orthorhombic TiTaRe2Mo2 (space group Imm2), 1 + 1 superlattice
functional: r²SCAN
density of states within about 0.4 eV of the Fermi energy: 0.996 states/eV per atom

orthorhombic TaTiIr10 (space group Pmmm), 1 + 1 superlattice
functional: r2SCAN-L
density of states within about 0.4 eV of the Fermi energy: 0.760 states/eV per atom

tetragonal Mg2YGe2 (space group I4/mmm)
functional: HSE06
density of states within about 0.4 eV of the Fermi energy: 0.341 states/eV per atom

tetragonal vanadium disilicide (VSi2) (space group I4/mmm)
functional: PBEsol
density of states within about 0.4 eV of the Fermi energy: 0.423 states/eV per atom

tetragonal LaWN2 (space group P4/mmm)
functional: MGGAC
density of states within about 0.4 eV of the Fermi energy: 0.319 states/eV per atom

Sc2Cu4Al3Ga3 (space group P6/mmm), 1 + 1 superlattice
functional: r²SCAN
density of states within about 0.4 eV of the Fermi energy: 0.289 states/eV per atom

tetragonal Y4Ru2Zn2BC (space group P4/mmm), 1 + 1 superlattice
functional: PBEsol
density of states within about 0.4 eV of the Fermi energy: 0.483 states/eV per atom

tetragonal Hf2RhAu3 (space group P4mm)
functional: r²SCAN
density of states within about 0.4 eV of the Fermi energy: 0.402 states/eV per atom

cubic Ag4SbBi (space group F-43m)
functional: rev-vdW-DF2
density of states within about 0.4 eV of the Fermi energy: 0.368 states/eV per atom

tetragonal Pt2B (space group P4/mmm)
functional: r2SCAN-L
density of states within about 0.4 eV of the Fermi energy: 0.288 states/eV per atom

trigonal InSn (space group P-3m1), 4 + 4 superlattice
functional: r²SCAN
density of states within about 0.4 eV of the Fermi energy: 0.505 states/eV per atom

cubic GdYAl4 (space group F-43m), 1 + 1 superlattice
functional: PBEsol
density of states within about 0.4 eV of the Fermi energy: 0.556 states/eV per atom
DOS spin polarization near EF: -12.91 %
maximum local spin moment: 6.923 Bohr magnetons

tetragonal Cr4BC (space group P4/mbm), 2 + 2 superlattice
functional: PBEsol
density of states within about 0.4 eV of the Fermi energy: 0.839 states/eV per atom
G_VRH: 176.3 GPa
Hill-averaged Young's modulus: 449.4 GPa
Poisson's ratio (Voigt–Reuss–Hill average): 0.275
aggregate compressional wave velocity VP: 8.889 km/s
isotropic aggregate VS: 4.956 km/s

monoclinic SnGe4C (space group Cm)
functional: LDA
density of states within about 0.4 eV of the Fermi energy: 0.124 states/eV per atom

hexagonal Cu3In (space group P63/mmc)
functional: PBEsol+D3
density of states within about 0.4 eV of the Fermi energy: 0.311 states/eV per atom

cubic TiRhNi4 (space group F-43m)
functional: PBEsol
density of states within about 0.4 eV of the Fermi energy: 1.415 states/eV per atom
G_VRH: 110.3 GPa
Hill-averaged Young's modulus: 285.7 GPa
C11: 370.6 GPa
C12: 163.1 GPa
C44: 114.9 GPa

B82-Zr2Al (space group P63/mmc)
functional: r²SCAN
density of states within about 0.4 eV of the Fermi energy: 0.872 states/eV per atom

trigonal PdCuIn2Bi (space group P3m1)
functional: MS2
density of states within about 0.4 eV of the Fermi energy: 0.391 states/eV per atom

tetragonal NbPd (space group P4/nmm)
functional: PBEsol
density of states within about 0.4 eV of the Fermi energy: 0.791 states/eV per atom
C11: 225.4 GPa
C12: 247.8 GPa
C13: 154.1 GPa
C33: 296.6 GPa
C44: 93.19 GPa

1T-VSeS, 1 + 1 superlattice
functional: MS1
density of states within about 0.4 eV of the Fermi energy: 0.624 states/eV per atom

tetragonal ZrNb2N (space group P4/nmm)
functional: PBEsol
density of states within about 0.4 eV of the Fermi energy: 0.765 states/eV per atom

tetragonal LaNb2Si2C (space group P4/mmm)
functional: OFR2
density of states within about 0.4 eV of the Fermi energy: 0.562 states/eV per atom

orthorhombic TiVB2 (space group Pmc21), 2 + 2 superlattice
functional: LDA
density of states within about 0.4 eV of the Fermi energy: 0.433 states/eV per atom

trigonal Ni2Zn2Ge (space group P-3m1)
functional: HSE06
density of states within about 0.4 eV of the Fermi energy: 0.345 states/eV per atom